DFT results

Ti₃Te (Pm3̄m); WC (remark: doubtful); mean carrier speed at the Fermi energy 2.509 10⁵ m/s
CuPdYLa (F4̄3m); DFT-PBEsol (remark: doubtful); mean carrier speed at the Fermi energy 3.705 10⁵ m/s
IrRh (Pmmn); DFT-PBEsol (remark: doubtful); mean carrier speed at the Fermi energy 4.634 10⁵ m/s
CrMo₃ (P4/mmm); DFT (LDA); mean carrier speed at the Fermi energy 4.102 10⁵ m/s
PbCa (P4/mmm); r²SCAN+SOC (remark: doubtful); mean carrier speed at the Fermi energy 9.625 10⁵ m/s
SrCaNiZn (R3m); DFT-HSE06 (remark: doubtful); mean carrier speed at the Fermi energy 5.394 10⁵ m/s
SrCaRhGa (R3m); DFT-HSE06 (remark: doubtful); mean carrier speed at the Fermi energy 5.096 10⁵ m/s
Fe₂VSc (P4/mmm); r²SCAN+rVV10 (remark: doubtful); mean carrier speed at the Fermi energy 1.924 10⁵ m/s